Simulation summary

When ZnMgO2 (#227) is calculated with HSE06, the E_form is -2.1 eV per atom.
We ran vdW-DF3-opt2 on Bi2Ge2S5 (#164) and found that its theoretical density is 5.75 g/cm³ and its E_hull (compound itself excluded from the hull) is 40 meV per atom.
When Fe7ZnSi4O16 (#31) is calculated with r²SCAN+U, the largest local moment is 3.49 μB, the magnetization is 0.00 T and the lowest energy among non-FM spin configurations, referenced to FM is -13 meV per magnetic atom.
When Sc2BiAc3S6 (#36) is calculated with HSE06, the calculated E_gap is 0.7 eV.
When S3O8 (P1) is calculated with HSEsol, the magnetic moment is 0.0 μB per atom.
When Na2SrGeSb2P6O24 (#146) is calculated with r2SCAN, the theoretical density is 3.67 g/cm³, the E_hull (compound itself excluded from the hull) is 27 meV per atom and the E_coh per atom is 5.06 eV per atom.
We ran r2SCAN on ThGe2 (thorium digermanide) (#63) and found that its theoretical density is 8.86 g/cm³, its E_hull (compound itself excluded from the hull) is 22 meV per atom, its E_coh per atom is 5.21 eV per atom and its density of states at the Fermi level is 0.33 per eV per atom. Experimentally, it has a density of 8.64 g/cm³ (ZrSi2 type, pycnometry).
When a hydrogen interstitial in Nb2Te3SeI4 (#1) is calculated with the study of a defect (r²SCAN+rVV10, against HSE06's band edges), the E_f(defect) at EF = (EV + EC)/2 for the most favorable chemical potentials is 1.81 eV and the formation energy of interstitial H⁺ with the Fermi level at the valence band maximum is 1.21 eV.
We ran r2SCAN on Ga3Hf4Y2N3 (#63) and found that its volume per atom is 16 A^3/atom.
We ran r2SCAN on ZnP2Cl (#14) and found that its volume per atom is 22 A^3/atom.
When Sc15Fe7MgAcS32 (#160) is calculated with r2SCAN, the largest local moment is 3.36 μB, the magnetization is 0.04 T and the lowest energy among non-FM spin configurations, referenced to FM is -19 meV per magnetic atom.
When O vacancy in Mg2TiO4 (P4122) is calculated with the study of a defect (r²SCAN, against HSE06's band edges), the E_f(defect) at EF = (EV + EC)/2 for the most favorable chemical potentials is -0.48 eV.